Formula  Space group  Theory  Heat of formation [eV atom⁻¹]
rhombohedral CdPtLi4Ge2  R3m, no. 160  r2SCAN  -0.48
orthorhombic CoCs4S2I2  Immm, no. 71  r2SCAN+rVV10  -1.34
CsTlPo  P-43m  PBE  -0.52
cubic AsBrCl4  P-43m, no. 215  r2SCAN+D4  -0.53
monoclinic InAg2Li4  C2/m, no. 12  r2SCAN+rVV10  -0.20
orthorhombic MoMg2PbO6  Cmcm, no. 63  r2SCANh  -2.28
hexagonal SrNaP  P63/mmc, no. 194  HSE06  -0.81
orthorhombic Mn5LaLiGe4  Cmmm, no. 65  r2SCAN  -0.38
rhombohedral Fe3CuO6  R-3, no. 148  r2SCAN  -1.41
CoNiPt4  C2/m  r2SCAN  -0.08
Ba2PdIrO6  Fm-3m  r2SCAN  -1.71
rhombohedral Au3Na2CsSb2  R-3m, no. 166  HSE06  -0.45